Calculated properties

HSE03 predicts that a Se_Br center in orthorhombic Cs₂PtCl₂Br₂ (Pmm2, No. 25) (1 of 8 replaced) has a theoretical gap between filled and empty levels of 1.108 eV, a net spin moment of the cell of 1 μB and a largest spin moment on one atom of 0.410 μB.
PBEsol gives a Mg_Cd center in monoclinic CdHg₂STe₂ (Cm, No. 8) (1 of 6 replaced) a theoretical gap between filled and empty levels of 0.000 eV.
r2SCAN predicts that a Sb_Se center (site 2 of 5) in monoclinic Cd₂Hg₈S₅Se₅ (Cm, No. 8) (x_Sb = 20%) has a theoretical gap between filled and empty levels of 0.000 eV.
BLYP predicts that a Gaᵢ⁰ center in triclinic ordered GaP₀.₅Sb₀.₅ (P1, No. 1) (supercell size: 24 atoms) has a theoretical gap between filled and empty levels of 0.000 eV.
HSE06 gives a V_Cr⁰ center in tetragonal CrGa₃ (P4₂/mnm, No. 136) (supercell size: 32 atoms) a theoretical gap between filled and empty levels of 0.153 eV.
rVV10 predicts that a neutral H vacancy in VTe2H (R3m) (28-atom cell) has a theoretical gap between filled and empty levels of 0.190 eV.
PBEsol predicts that a V_As⁰ center (next to 3 Al and 1 In) in rhombohedral InAl₅N₄As₂ (R3, No. 146) (supercell size: 48 atoms) has a theoretical gap between filled and empty levels of 0.258 eV.
r²SCAN+rVV10 predicts that a V_B⁰ center (next to 4 As) in monoclinic Ga₃B₃NAs₅ (P2, No. 3) (supercell size: 24 atoms) has a theoretical gap between filled and empty levels of 0.000 eV.
GW (G0W0@r²SCAN) gives K2IrF6 (P-3m1) a theoretical gap between filled and empty levels of 3.332 eV.
PBEsol predicts that an Y_V⁰ center in hexagonal YVN₂ (P6₃/mmc, No. 194) (supercell size: 32 atoms) has a theoretical gap between filled and empty levels of 0.000 eV.
LDA predicts that Au substituting for Cd in MgCdHg2Te4 (P-42m) (1 in 4) has a theoretical gap between filled and empty levels of 0.000 eV.
rVV10 gives a Te_I center in orthorhombic iodine monochloride (ICl) (Cmcm, No. 63) (1 of 16 replaced) a theoretical gap between filled and empty levels of 0.182 eV.
B3LYP predicts that Sb substituting for S (site 5 of 5) in Cd4Zn2S5Te (P1) (1 in 10) has a theoretical gap between filled and empty levels of 0.000 eV.
optB88-vdW gives a V_Se⁰ center (site 4 of 4) in orthorhombic Pb₅Sn₂Se₇ (Immm, No. 71) (supercell size: 28 atoms) a theoretical gap between filled and empty levels of 0.000 eV.
r²SCAN+D3(BJ) predicts that a V_Se⁰ center (site 10 of 10) in trigonal Hf₂Zr₂TiSe₁₀ (P3m1, No. 156) (supercell size: 45 atoms) has a theoretical gap between filled and empty levels of 0.000 eV.
rVV10 gives a W_Ga center in rhombohedral gallium(II) sulfide (GaS) (R3̄m, No. 166) (1 of 14 replaced) a theoretical gap between filled and empty levels of 0.000 eV.